Calculated properties

## intermediate in the aqueous cleavage of the Sn-O bond of Sn(OH)3-OGa(OH)2(H2O) (a cluster model of an oxide of In, Ga, Zn or Sn, such as IGZO or ITO) by HF2⁻, 3 further explicit waters, etchant at 1 mol/L, a path on which the metal first binds the new group; at this point: with the bond whole and a new group other than water on the metal
B3LYP-D4/C-PCM results
Sn-O bond distance (bond to the leaving group): 2.160 Å
tin–fluorine distance in the new bond: 2.024 Å
entering group–reaction centre–leaving group bond angle: 170 °

## O vacancy near the interface of a HfO₂ and SiO₂ bilayer on Si(001), HfO₂ outermost, 0.8 Å into the amorphous SiO2 from interface 3, the second interface of SiO2 with HfO2, total charge +1, reaction: H in the O vacancy → the vacancy + H on a nearby anion
r2SCAN results
remark: one path at one site in one model; the products have a lower arrangement; only H's modes are counted; not checked against measurements
zero-point energy contribution to the forward reaction barrier for hydrogen (¹H): -0.092 eV
ZPE(TS) − ZPE(initial state), D isotope: -0.065 eV
ΔE_ZPE,rev (H): -0.162 eV
ΔZPE‡_rev (D): -0.115 eV
zero-point energy of the products minus that of the reactants, with hydrogen: 0.070 eV
ZPE(final state) − ZPE(initial state), D isotope: 0.050 eV

## native oxide of Co metal (wurtzite CoO(0001) model, 5.7 bridging OH groups per nm²), reaction Ru(EtCp)2 → C14H17Ru* + H* (by C-H scission, and then H2O leaves to the gas; Ru(EtCp)2 = bis(ethylcyclopentadienyl)ruthenium) at a full inhibitor layer of aniline (bound by aniline + OH* → C6H6N* + H2O; 3.6 per nm²), less one molecule per cell,, 1.40 nm² cell, gas at 10 Pa
transition-state theory on rev-vdW-DF2//r²SCAN+rVV10 results
remark: not checked against measurements; an unconfirmed saddle; other bonds change too; the reference layer relaxed to a lower form; this method nearly closes the oxide's gap; with estimated vibrations
log10(r_net / s⁻¹) per site at 150 °C, competing reactions neglected: -17.3
log10(r_net / s⁻¹) per site at 250 °C, competing reactions neglected: -13.5
log10(r_net / s⁻¹) per site at 350 °C, competing reactions neglected: -10.9

## amorphous InGaZnO4 of low density (5.53 g/cm³), O atom (bonded to 2 In and 1 Ga; 2.72 Å from the defect) at an O vacancy holding two H (charge +2; as one H on metal and a hydroxyl; the missing O was bonded to 4 In; nearest metals In at 2.3 Å, In at 2.3 Å, In at 2.3 Å, In at 2.6 Å and Ga at 3.6 Å)
LAK on r²SCAN geometries results
remark: such values missed their lab check; a learned potential made the glass
¹⁷O quadrupole coupling constant (C_Q): 4.79 MHz

## Co–Sn pair (neutral atoms, isolated), lowest electronic state found, head-on collision, by centre-of-mass energy
scalar-relativistic CCSD(T) results
remark: not checked against measurements
minimum internuclear distance at a collision energy of 10 eV: 1.597 Å
minimum internuclear distance at a collision energy of 30 eV: 1.364 Å
minimum internuclear distance at a collision energy of 300 eV: 0.855 Å

## OH-terminated amorphous SiO₂ (4.1 OH nm⁻²), reaction MoF6 → MoF5* + F* at a full inhibitor layer of (dimethylamino)trimethylsilane (bound by SiMe3(NMe2) + H* → SiC3H9* + C2H7N; 2.8 per nm²), 1.45 nm² cell
r²SCAN+rVV10 results
remark: not checked against measurements; one patch of a glass that a learned potential made; the slab has a lower form
ΔE, separated reactants → adsorbed products: 0.18 eV

## SiC in P63mc, Sn on Si's site at the C core of the basal 30° Shockley partial, 4H polytype, Burgers vector 1/3⟨1-100⟩, line along ⟨11-20⟩, glide plane (0001), core structure: glide set, with its core atoms paired along the line, one defect per 12.3 Å of line
r2SCAN results
remark: this method missed its lab check in Si
binding energy to the dislocation (positive = attractive) at a Fermi level 0.44 eV above the VBM: 0.79 eV
binding energy to the dislocation (positive = attractive) at a Fermi level 1.85 eV above the VBM: 1.11 eV

## AlN(10-10), with one NH2 on each top Al and one H on each top N, after replacing 4.3 NH2 per nm² by F, removal of one surface atom as AlF3(g), 0.93 nm² cell
HSE06//r²SCAN+rVV10 results
remark: not checked against measurements; an upper bound
lowest removal energy found among the sites, with any ligands supplied by the surface: 7.17 eV

## bare Ru(0001), C atom (in C12H13Ru; bonded to 2 C and Ru, and to Ru of the surface) of reacted (benzene)(1,3-cyclohexadiene)ruthenium (split into C12H13Ru (on Ru) and H (on Ru)), coverage 0.99 per nm²
r²SCAN ΔSCF on r²SCAN+rVV10 geometries results
remark: its lab check passed, but had no case like this; other products may be lower
binding energy E_b of the carbon 1s level with respect to the Fermi energy after calibration to one experimental line: 284.03 eV

## Rh(CH₂CCH₂)(CO)₂ adsorbed at the Si-terminated (011) face of MnP-structured RhSi, with axes b < a < c
optB88-vdW//rev-vdW-DF2 results
remark: the same calculation in rev-vdW-DF2 missed its lab check
formation energy w.r.t. Rh(s) + CH₄(g) + H₂O(g) + H₂(g): 4.93 eV

## substitutional W at one S site next to a vacant S site in the same S plane of freestanding single-layer 2H-WS₂
HSE06 results
remark: such values missed their lab check
E(+/0) - E_VBM: 0.51 eV
E_CBM - E(+/0): 1.85 eV
vacuum-aligned ε(+1/0): -5.60 eV
E(0/-) - E_VBM: 1.84 eV
E_CBM - E(0/-): 0.53 eV
vacuum-aligned ε(0/-1): -4.28 eV

## β-Si3N4(0001) with 6.0 OH and 6.0 NH per nm², reaction O-H* + Ru(EtCp)(dmpd) → O-Ru(EtCp)* + Hdmpd (Ru(EtCp)(dmpd) = (2,4-dimethylpentadienyl)(ethylcyclopentadienyl)ruthenium), 1.50 nm² cell, gas at 10 Pa
transition-state theory on rev-vdW-DF2//r²SCAN+rVV10 results
remark: this method missed its lab check on sticking probabilities; the slab has a lower form
activation energy of the reaction from the adsorbed state, from the local Arrhenius slope at 250 °C: 1.01 eV
common logarithm of the forward reaction rate coefficient (per second, from the adsorbed state) at 250 °C: 2.8
lg(k_rev/s⁻¹), T = 250 °C: 10.0
log10 of the probability of reaction per gas-surface collision at 250 °C: -10.0

## 1H-MoS₂ monolayer, free-standing, with one top-side S point vacancy and one Li atom, where it lands from above
r²SCAN+rVV10 results
Li Bader charge: 0.91 e
Hirshfeld atomic spin moment, Li: 0.01 μ_B
M_tot: 1 μ_B
minimum Li–S distance: 2.61 Å
minimum Li–Mo distance: 2.94 Å

## ferroelectric LiNbO3 in R3c, interstitial Cu
DD-RSH-CAM results
remark: a lower state may be missing; the carriers may be the host's own; a charge may not be stable; a further charge may be stable; this method missed its lab check
most positive stable charge state: 5 e

## wurtzite AlN:Si with 6.25% cation-site substitution and 2.08% of cation sites vacant for charge compensation, stress-free, one quasi-random Al44Si3N48 cell
r²SCAN+rVV10 results
remark: the same calculation in HSE06 missed its lab check
calculated band gap (counting any defect levels): 3.27 eV

## fcc Cu(111) / 3 atomic planes of hcp Ti(0001) / 7 atomic planes of N-terminated rock-salt TiN(111) / fcc Cu(111) junction, listed from the bottom up, matched at 13:9:9:13 surface cells, strained by up to 2.1%, each crystal's close-packed rows turned from the last one's by 14° then 0° then 14°, the two leads aligned
r2SCAN results
remark: an idealized interface
interlayer distance between the lower Cu and Ti: 2.26 Å
d_min(Cu–Ti) between the lower Cu and the Ti: 2.45 Å